First-principles data

We ran PBEsol on hexagonal Ti6Ga2As (space group P-62m) and found that its formation energy is -0.60 eV per atom. We ran HSE06 on orthorhombic Mg3ZrTi2Pd6 (space group Immm) and found that its formation energy is -0.73 eV per atom. Experiment gives MgCO3 (magnesite, R-3c) at ambient pressure a bulk modulus of 112 GPa (isothermal). We ran r2SCAN on magnesite (magnesium carbonate) (at 5 GPa) and found that its bulk modulus is 144 GPa. We ran MN15 on tetragonal CsSrH2F (space group P4/mmm) (+3% biaxial strain in the (001) plane, other dimensions held) and found that its computed band gap is 5.16 eV. When zincblende carborundum (+4.5% biaxial strain in the (111) plane) is calculated with PBEsol, the energy relative to the unstrained cell is 69.72 meV/atom and the mean in-plane stress, positive in tension is 21.95 GPa. Experimentally, CaZrO3 (Pnma) has a Young's modulus of 180 GPa (ceramic). When CaZrO3 (space group R3c) is calculated with PET-OMAD-S (machine-learned potential), the shear modulus (Hill average) is 71.66 GPa, the Young's modulus (Hill average) is 184.8 GPa, the elastic constant C11 is 273.5 GPa, the elastic constant C12 is 122.0 GPa, the elastic constant C13 is 95.74 GPa and the elastic constant C33 is 181.0 GPa. When tetragonal Ba2Mg2P2O (space group I4/mmm) is calculated with GAM (remark: without LO-TO splitting), the highest zone-center phonon frequency is 388 cm⁻¹. When cubic ScPdCuSn (space group F-43m) is calculated with HSE06, the lowest optical phonon at the zone centre (negative if imaginary) is 100.6 cm⁻¹. When rhombohedral Hf2Mn3Fe (space group R-3m) (+1% uniaxial strain along [0001]) is calculated with PBEsol, the volume is 13.6 Å³ per atom. We ran MACE-MPA-0 (machine-learned potential) on RbCs2TeH (space group P4/mmm) and found that its shear modulus (Hill average) is 9.26 GPa, its Young's modulus (Hill average) is 23.21 GPa, its elastic constant C11 is 35.79 GPa, its elastic constant C12 is 6.18 GPa, its elastic constant C13 is 7.08 GPa and its elastic constant C33 is 29.34 GPa. We ran r2SCAN+D3(BJ) on HfSe2 (space group R-3m) (at 0.5 GPa) (remark: without LO-TO splitting) and found that its highest zone-center phonon frequency is 223 cm⁻¹. We ran HSE06 on tetragonal La2InCd (space group P4/mmm) and found that its density of states within about 0.2 eV of the Fermi level is 0.768 states/eV per atom and its mean Fermi velocity is 2.850 10⁵ m/s. Measurements on MgSe (F-43m) find a band gap of 4.0 eV (zincblende). We ran DD-RSH-CAM on zincblende magnesium selenide (space group F-43m) and found that its computed band gap is 4.45 eV. We ran HSE06 on SrAg2P (space group I-4m2) (remark: doubtful: it includes the strain energy of another functional's geometry) and found that its formation energy is -0.41 eV per atom. We ran r2SCAN on monoclinic Ba4PI2Br3 (space group Cm) and found that its mean electronic relative permittivity is 3.728 and its long-wavelength refractive index (mean over directions) is 1.931. We ran PBEsol on tetragonal InGa (space group P4/mmm) (remark: doubtful) and found that its mean Fermi velocity is 14.82 10⁵ m/s.